DFT results

formula; case; method; remark; isotropic ⁶⁷Zn hyperfine coupling [MHz]; principal ⁶⁷Zn hyperfine value (smallest in size) [MHz]; principal ⁶⁷Zn hyperfine value (middle in size) [MHz]; principal ⁶⁷Zn hyperfine value (largest in size) [MHz]
InGaZnO4 (amorphous, quench rate = 3 K/ps); "Zn atom (neighbours O at 1.92, 1.94 and 1.95 Å; nearest metal Ga at 2.89 Å; 1.7 Å from the defect) at an O vacancy (charge +1; the missing O was bonded to 2 Ga and 1 Zn; nearest metals Ga at 1.6 Å, Zn at 1.7 Å, Ga at 2.1 Å, Zn at 3.6 Å and Zn at 3.6 Å)"; LAK on r²SCAN geometries; "not checked against measurements; a learned potential made the glass; the isotropic part lacks core polarization; this form is never the stable one in HSE06"; 118; 108; 110; 135